{"formula": "cobalt disilicide", "sg": "Fm-3m", "case": "CaF2-type, under uniaxial tensile stress along [211]", "xc": "r2SCAN meta-GGA", "volume change at 1% tensile strain [%]": 0.4, "volume change at 2.5% tensile strain [%]": 0.9, "volume change at 5% tensile strain [%]": 1.9, "volume change at 7.5% tensile strain [%]": 2.8}
{"formula": "cobalt metal", "sg": "P6_3/mmc", "case": "under (10-10)[-12-10] shear, all other stress components relaxed", "xc": "GGA-PBEsol", "change in volume when sheared to 17.5% strain [%]": 1.4}
{"formula": "NiAl3", "sg": "Pnma", "case": "cementite-type structure, axes c < a < b, in shear on (010) along [001], other stresses relaxed", "xc": "r2SCAN meta-GGA", "change in volume when sheared to 17.5% strain [%]": 1.7, "change in volume when sheared to 21% strain [%]": 2.3}
{"formula": "moly disilicide", "sg": "P6_222", "case": "C40, tension ∥ [10-10], all other σij = 0", "xc": "r2SCAN meta-GGA", "remark": "treated as a metal, though r2SCAN gives it a small gap", "volume change at 13.9% tensile strain [%]": 8.4, "volume change at 15% tensile strain [%]": 8.9, "volume change at 16.2% tensile strain [%]": 9.5, "volume change at 17.5% tensile strain [%]": 10.2}
{"formula": "tungsten monocarbide", "sg": "P-6m2", "case": "isostructural with WC, [1-100] shear on (0001), isotropic pressure held at 8 GPa, remaining stresses relaxed, stress and strain in excess of their hydrostatic values", "xc": "r2SCAN meta-GGA", "change in volume when sheared to 1.4% strain [%]": 0.0, "change in volume when sheared to 3.5% strain [%]": 0.1, "change in volume when sheared to 7% strain [%]": 0.3, "change in volume when sheared to 10.5% strain [%]": 0.8, "change in volume when sheared to 12.2% strain [%]": 1.0, "change in volume when sheared to 14% strain [%]": 1.3}
{"formula": "ceric oxide", "sg": "Fm-3m", "case": "CaF2-type, under uniaxial tensile stress along [100]", "xc": "r2SCAN meta-GGA", "remark": "run without spin, though a magnetic state lies lower at the highest stress", "volume change at 1% tensile strain [%]": 0.6, "volume change at 2.5% tensile strain [%]": 1.4, "volume change at 5% tensile strain [%]": 2.8}
{"formula": "gallium(III) antimonide", "sg": "F-43m", "case": "triaxial tension, σ1 = σ2 = σ3", "xc": "r2SCAN meta-GGA", "change in volume at 12% average linear strain [%]": 40.5, "change in volume at 14% average linear strain [%]": 48.2, "change in volume at 16% average linear strain [%]": 56.1, "change in volume at 18% average linear strain [%]": 64.3}
{"formula": "Ag3Sn", "sg": "Pmmn", "case": "D0a, cell axes b < c < a, (001) plane sheared toward [010], stress-free in all other components", "xc": "r2SCAN meta-GGA", "change in volume when sheared to 1.4% strain [%]": 0.0, "change in volume when sheared to 3.5% strain [%]": 0.1, "change in volume when sheared to 7% strain [%]": 0.3, "change in volume when sheared to 8.8% strain [%]": 0.4, "change in volume when sheared to 10.5% strain [%]": 0.5, "change in volume when sheared to 12.2% strain [%]": 0.7}
{"formula": "strontium difluoride", "sg": "Fm-3m", "case": "CaF2-type, under uniaxial tensile stress along [100]", "xc": "r2SCAN meta-GGA", "volume change at 15% tensile strain [%]": 7.7}
{"formula": "Al3Sc", "sg": "Pm-3m", "case": "L12 structure, under a constant hydrostatic pressure of 4 GPa, in tension along [111], other stresses relaxed, stress and strain counted from the hydrostatic state", "xc": "r2SCAN meta-GGA", "remark": "past the first instability in r2SCAN", "volume change at 17.5% tensile strain [%]": 13.8, "volume change at 20% tensile strain [%]": 15.9, "volume change at 22.5% tensile strain [%]": 18.0, "volume change at 25% tensile strain [%]": 20.2, "volume change at 27.5% tensile strain [%]": 22.5, "volume change at 30% tensile strain [%]": 24.8}
{"formula": "boron nitride", "sg": "P6_3mc", "case": "B4 structure, tensile axis ∥ [10-10], uniaxial stress state", "xc": "r2SCAN meta-GGA", "volume change at 11.2% tensile strain [%]": 9.7, "volume change at 11.9% tensile strain [%]": 10.2, "volume change at 12.5% tensile strain [%]": 10.8}
{"formula": "ZrN", "sg": "Fm-3m", "case": "in tension along [111], other stresses relaxed", "xc": "r2SCAN meta-GGA", "remark": "past the first instability in r2SCAN", "volume change at 50% tensile strain [%]": 35.2}
{"formula": "zirconium(IV) oxide", "sg": "P4_2/nmc", "case": "tetragonal structure, uniaxial tension along [100], other stresses relaxed", "xc": "r2SCAN meta-GGA", "remark": "past the first instability in r2SCAN", "volume change at 17.5% tensile strain [%]": 12.4, "volume change at 20% tensile strain [%]": 15.7, "volume change at 22.5% tensile strain [%]": 18.7, "volume change at 25% tensile strain [%]": 21.3, "volume change at 27.5% tensile strain [%]": 23.6, "volume change at 30% tensile strain [%]": 25.9}
{"formula": "indium monophosphide", "sg": "P6_3mc", "case": "WZ, (0001)[1-100] shear loading, other σij = 0", "xc": "r2SCAN meta-GGA", "change in volume when sheared to 21% strain [%]": -1.4, "change in volume when sheared to 24.5% strain [%]": -2.0, "change in volume when sheared to 28% strain [%]": -2.8, "change in volume when sheared to 31.5% strain [%]": -3.6, "change in volume when sheared to 35% strain [%]": -4.5, "change in volume when sheared to 38.5% strain [%]": -5.5}
{"formula": "tantalum disilicide", "sg": "P6_222", "case": "C40 structure, (0001)[01-10] shear, all other stress components relaxed", "xc": "r2SCAN meta-GGA", "change in volume when sheared to 18.8% strain [%]": 1.0, "change in volume when sheared to 19.2% strain [%]": 1.1, "change in volume when sheared to 20.1% strain [%]": 1.2, "change in volume when sheared to 21% strain [%]": 1.4}
{"formula": "AlN", "sg": "P63mc", "case": "ordered alloy with C on 1 of 8 Al sites, wurtzite structure, neutral Al7CN8 cell of symmetry Cm, in tension along [0001], other stresses relaxed", "xc": "r2SCAN meta-GGA", "remark": "the cell distorts with no load, and only one orientation of that was followed", "volume change at 1% tensile strain [%]": 0.5, "volume change at 2.5% tensile strain [%]": 1.4, "volume change at 5% tensile strain [%]": 2.9, "volume change at 7.5% tensile strain [%]": 4.6, "volume change at 10% tensile strain [%]": 6.3, "volume change at 12.5% tensile strain [%]": 8.4}